{"formula": "SnSiO4(0 1 0)", "sg": "Cmmm", "case": "6.4 Å slab", "xc": "LDA", "EA [eV]": 6.10}
{"formula": "HfZrO4(0 0 1)", "sg": "P2_1/c", "case": "10.7 Å slab", "xc": "PBEsol", "EA [eV]": 3.02}